According to r2SCAN+rVV10, a free-standing (101) slab of polar orthorhombic (Pca21) ZrO₂ with 6 cation layers (polarization along the c axis, (1×2) surface cell, 1 O²⁻ added to the positive side and 1 removed from the negative side per 74 Å²) (remark: not checked against measurements) has a surface energy γ (mean of both faces) of 1.95 J m⁻², an energy above the bulk monoclinic (P21/c) polymorph of 788.4 meV per cation, an energy of the parent bulk crystal relative to the bulk monoclinic (P21/c) phase of 34.8 meV per cation, a ΔE per added surface charge pair vs. the bare slab (ΔE < 0 is favorable) of -0.926 eV, a vacuum level difference between the polar faces (positive minus negative) of 0.28 eV and a change in ionization potential relative to the bare film (from the bulk VBM, averaged over both surfaces) of 0.14 eV.
According to DFT-r2SCAN, an added Cu atom in a-Ta₃N₅ (q = +2 e, averaged over the simulation cells) (remark: not checked against measurements; a learned potential made the glass; charge or spin leaves the guest in some cells) has a migration barrier over 10 Å from the lowest-energy site of 2.09 eV.
According to HISS, O vacancy with added N near the amorphous Al₂O₃/amorphous InGaZn₄O₇ interface (d_int = 1.0 Å (in a-InGaZn₄O₇, from interface #1)) (remark: one site in one model; shallow levels aren't counted; includes a wider rearrangement of the stack) has a stable charge state q at E_F = E_V (amorphous InGaZn₄O₇) of 3 e and a stable charge state with the Fermi level at the conduction band minimum of a-InGaZn₄O₇ of -1 e.
According to DFT-PBEsol, wurtzite GaN with In on 16.7% of the cation sites ((0001) film at -1% biaxial strain, one quasi-random Ga40In8N48 cell) (remark: not checked against measurements) has a basal-plane static dielectric constant at fixed strain of 10.48 and an ε_33^S (static) of 11.79.
At the DFT-r2SCAN level, an O atom (bonded to 2 Ga and 1 Zn; 3.31 Å from the defect) at an O vacancy (charge 0; the missing O was bonded to 1 In, 1 Ga and 2 Zn; nearest metals Ga at 1.7 Å, Zn at 1.7 Å, In at 2.6 Å, Zn at 2.8 Å and Ga at 3.7 Å) in amorphous phase of InGaZnO₄ (3 K/ps quench) (remark: not checked against measurements; a learned potential made the glass; with the core hole its sign may differ) shows an initial-state ΔBE(O 1s) vs. the O mean in the defect-free film of 0.42 eV and an initial-state ΔBE(O 1s) vs. the same atom without the defect of 0.19 eV.
According to r2SCAN on HSE06 geometries, a zinc-for-gallium substitution in beta-gallium oxide (charge +1, spin 1, on the Ga site with 4 O at a mean 1.84 Å, about Cs symmetry, nucleus: Zn with 4 O at 1.85 to 2.01 Å, part of the defect, 2.01 Å from the atom with the most spin) (remark: the isotropic part lacks core polarization) has a ⁶⁷Zn isotropic hyperfine interaction A_iso of -12.9 MHz and a ⁶⁷Zn anisotropic hyperfine constant b (A∥ = a + 2b) of 1.24 MHz.
According to optB88-vdW on rev-vdW-DF2 geometries, an ordered monolayer of the thiol C12H26S (R-SH → RS* + H*, R = dodecyl, H* on a surface anion) on bare GaN(10-10) (4.06 molecules per nm², 2 per cell) (remark: this kind of calculation missed its lab check; such changes were mostly too negative) has a work function shift ΔΦ on coating (vacuum-level step, excluding band bending) of -0.86 eV.
According to transition-state theory on rev-vdW-DF2//r2SCAN+rVV10, dicarbonyl(methylcyclopentadienyl)(nitrosyl)molybdenum adsorbed on a full inhibitor layer of acetic acid (bound by AcOH → C2H3O* + O* + ½ H2; 3.9 per nm²) on bare Mo(110) surface (1.54 nm² surface unit cell, gas-phase pressure of 10 Pa) (remark: not checked against measurements; with estimated vibrations) has a log10(equilibrium coverage) of the molecularly adsorbed species at 250 °C, as a fraction of sites and with reactions neglected of -8.7.